Simulation summary

amorphous HfO2 surface with an OH density of 6.7 nm⁻², reaction O-H* + HfCl4 → O-HfCl3* + HCl at a full inhibitor layer of dichlorodimethylsilane (bound by SiMe2Cl2 + H* → SiC2H6Cl* + HCl; 3.3 per nm²), less one molecule per cell,, 1.19 nm² cell, gas at 10 Pa
functional: transition-state theory on r2SCAN+rVV10
remark: not checked against measurements; one patch of a glass that a learned potential made; with estimated vibrations
Arrhenius activation energy for reaction from the adsorbed state (250 °C): 1.17 eV
log10 of the frequency factor for reaction of the adsorbed molecule in s⁻¹ at 250 °C: 13.1
log k (base 10, k in s⁻¹) for the surface reaction from the adsorbed state at 250 °C: 1.9
log10 k_r (reverse reaction, k_r in s⁻¹) at 250 °C: 8.7
log10 γ (γ = reaction probability per collision) at 250 °C: -4.5

Ru(10-10) (clean surface), reaction MoCl5 → MoCl4* + Cl* at a full inhibitor layer of aniline (bound by aniline → C6H6N* + ½ H2; 3.3 per nm²), 0.92 nm² cell
functional: optB88-vdW//r2SCAN+rVV10
remark: not checked against measurements; its electronic state is in doubt; r2SCAN+rVV10's magnetism here may be an artefact; the adsorbed precursor is ionized, so this holds only at about one per cell; the inhibitors move aside, over an unknown barrier
activation barrier from the adsorbed state: 1.00 eV

Cu(111) (clean surface), reaction Ru(EtCp)2 → Ru(EtCp)* + EtCp* (Ru(EtCp)2 = bis(ethylcyclopentadienyl)ruthenium) at a full inhibitor layer of 1,2,4-triazole (bound by triazole → C2H2N3* + ½ H2; 5.4 per nm²), 1.48 nm² cell, gas at 10 Pa
functional: transition-state theory on r2SCAN+rVV10
remark: not checked against measurements; a lower path may exist; from a constrained structure, not a true saddle; the inhibitors move aside, over an unknown barrier; with estimated vibrations
log10 of the frequency factor for reaction of the adsorbed molecule in s⁻¹ at 250 °C: 13.9
log k (base 10, k in s⁻¹) for the surface reaction from the adsorbed state at 250 °C: -39.4

α-cristobalite SiO2(101) surface with 4.9 NH2 groups per nm², Mo(CO)6 adsorbed, 1.63 nm² cell
functional: r2SCAN+rVV10
remark: the slab has a lower form; the surface is metastable, as it has a lower form
change in the surface-normal dipole moment per cell on adsorption, positive if its positive end is on the vacuum side: -0.38 e Å
ΔE_ZPE of adsorption: 0.01 eV
molar entropy of adsorption (harmonic) at 250 °C and 1 bar: -167 J/(mol K)

β-Si3N4(0001) with 6.0 Si-H/nm² and 6.0 NH/nm², reaction Si-H* + HfCp(NMe2)3 → Si-Hf(C5H5)(NMe2)2* + HNMe2 (HfCp(NMe2)3 = (cyclopentadienyl)tris(dimethylamido)hafnium), 1.50 nm² cell, gas at 10 Pa
functional: transition-state theory on r2SCAN+rVV10
remark: this method missed its lab check on sticking probabilities; a lower path may exist; with estimated vibrations
base-10 logarithm of the per-site net rate in s⁻¹ at 150 °C, assuming no competing reactions: -22.0
base-10 logarithm of the per-site net rate in s⁻¹ at 250 °C, assuming no competing reactions: -18.8
base-10 logarithm of the per-site net rate in s⁻¹ at 350 °C, assuming no competing reactions: -16.7
base-10 logarithm of the per-site net rate in s⁻¹ at 450 °C, assuming no competing reactions: -15.1

TiN(111), with a full layer of F in the places of the next N, reaction F* + MoOCl4 → Cl* + MoOFCl3, 0.93 nm² cell
functional: rev-vdW-DF2//r2SCAN+rVV10
remark: not checked against measurements; a structure isn't fully relaxed; the product isn't quite the equation's
energy of the separated products relative to the separated reactants, with surface annealing: -0.20 eV

Si0.5Ge0.5(100) with OH on the Si end and H on the Ge end of each dimer, placed on alternate sides of the row, reaction Ge-H* + Ru(EtCp)2 → Ge-Ru(EtCp)* + EtCpH (Ru(EtCp)2 = bis(ethylcyclopentadienyl)ruthenium) at a full inhibitor layer of (dimethylamino)trimethylsilane (bound by SiMe3(NMe2) + H* → SiC3H9* + C2H7N; 3.3 per nm²), 1.22 nm² cell
functional: optB88-vdW//r2SCAN+rVV10
remark: not checked against measurements; a structure isn't fully relaxed; from a constrained structure, not a true saddle; one random arrangement of the alloy
energy of the transition state with respect to the separated reactants: 5.75 eV
activation barrier from the adsorbed state: 6.50 eV
TS energy on the inhibited surface relative to that on the uninhibited surface, each at its best site: 5.02 eV

Si(100)-(2×1), with one Cl on each dimer atom, reaction Cl* + HfCp(NMe2)3 → NMe2* + Hf(C5H5)Cl(NMe2)2 (HfCp(NMe2)3 = (cyclopentadienyl)tris(dimethylamido)hafnium), 1.18 nm² cell
functional: r2SCAN+rVV10
lower bound on the saddle-point imaginary frequency: 75 cm-1
zero-point vibrational energy (ZPVE) correction to the transition-state energy vs separated reactants: 0.06 eV

Rh(111) (clean surface), reaction MoO2Cl2 → MoO2Cl* + Cl* at a full inhibitor layer of aniline (bound by aniline → C6H6N* + ½ H2; 3.0 per nm²), 0.99 nm² cell
functional: r2SCAN+rVV10
remark: r2SCAN+rVV10's magnetism here may be an artefact
atoms-in-molecules (AIM) charge of the reacting Rh atom at the transition state: 0.22 e
atoms-in-molecules (AIM) charge of the reacting Mo atom at the transition state: 2.46 e
atoms-in-molecules (AIM) charge of the reacting Cl atom at the transition state: -0.59 e

bare c-TaN(100) (distorted), aniline adsorbed, 1.54 nm² cell
functional: transition-state theory on optB88-vdW//r2SCAN+rVV10
remark: not checked against measurements; a structure isn't fully relaxed; its electronic state is in doubt; the ideal slab's distortion is peculiar to this cell
Arrhenius activation energy E_a,des for desorption of the intact molecule, T = 250 °C: 2.12 eV
log10(k_des/s⁻¹) for molecular desorption at 150 °C: -6.2
log10(k_des/s⁻¹) for molecular desorption at 250 °C: -1.4
log10(k_des/s⁻¹) for molecular desorption at 350 °C: 1.9
log10(k_des/s⁻¹) for molecular desorption at 450 °C: 4.2

W(110) (clean surface), reaction C11H26NSi* → C8H17* + C3H9NSi* at a full inhibitor layer of (dimethylamino)dimethyl(octyl)silane (bound by SiMe2(nOct)(NMe2) → SiC11H26N* + CH3*; 1.3 per nm²), 1.48 nm² cell
functional: r2SCAN+rVV10
remark: an unconfirmed saddle; the saddle may be that of another motion
d_TS(Si–C) of the bond cleaved in the reaction: 2.89 Å
lower bound on the saddle-point imaginary frequency: 81 cm-1

bare Mo(110), reaction AlCl3 → AlCl* + Cl* + Cl* (in which further bonds part too), 1.12 nm² cell
functional: rev-vdW-DF2//r2SCAN+rVV10
remark: r2SCAN+rVV10 missed its lab check on barriers; the saddle may be that of another motion
activation barrier from the adsorbed state: 0.24 eV
energy of the transition state with respect to the separated reactants: -2.42 eV

amorphous Ta2O5 with 4.7 OH per nm², carrying the product of O-H* + RuCp2 → O-Ru(C5H5)* + CpH, reaction Ru(C5H5)* + H2 → RuH* + CpH, 1.27 nm² cell
functional: rev-vdW-DF2//r2SCAN+rVV10
remark: not checked against measurements; from a constrained structure, not a true saddle; one patch of a glass that a learned potential made; the reference surface relaxed to a lower form; the slab has a lower form
energy of the transition state with respect to the separated reactants: 0.36 eV

NH2/OH/NH-terminated amorphous Si2N2O (1.7, 3.4 and 3.4 groups/nm², respectively), reaction Ru(PhEt)(Et-chd) → Ru(PhEt)* + Et-chd (Ru(PhEt)(Et-chd) = (1-ethyl-1,4-cyclohexadiene)(ethylbenzene)ruthenium), 1.18 nm² cell, gas at 10 Pa
functional: transition-state theory on optB88-vdW//r2SCAN+rVV10
remark: r2SCAN+rVV10 missed its lab check on sticking probabilities; a lower path may exist; an upper limit; from a constrained structure, not a true saddle; its edge-sharing tetrahedra may be unusually reactive; one patch of a glass that a learned potential made; the slab has a lower form; with estimated vibrations
log k (base 10, k in s⁻¹) for the surface reaction from the adsorbed state at 250 °C: -11.7